Calculated properties

orthorhombic In$_4$GaP$_5$ in No. 44
functional: LDA
cell volume per atom: 23.8 A^3/atom

ZrTi3O8 in P-4m2
functional: rigid-ion Morse (force field)
cell volume per atom: 12.2 A^3/atom

orthorhombic Ga$_2$AlSb$_3$ in No. 44
functional: PET-MAD-S 1.6 (machine-learned potential)
cell volume per atom: 29.1 A^3/atom

rhombohedral LuYAl2O6 in R32, at 1.5 GPa
functional: r2SCAN
cell volume per atom: 9.9 A^3/atom

orthorhombic Hg$_2$SSe in No. 38
functional: LDA
remark: doubtful: it relaxed to a cell whose proportions differ from the given one's by over 8%
cell volume per atom: 20.7 A^3/atom

orthorhombic ZnSnO$_2$ in No. 74
functional: PBE+D3(BJ)
cell volume per atom: 16.8 A^3/atom

orthorhombic TaSbO$_5$ in No. 38
functional: PBE
cell volume per atom: 14.5 A^3/atom

TaMo in Cmmm
functional: r2SCAN
cell volume per atom: 16.7 A^3/atom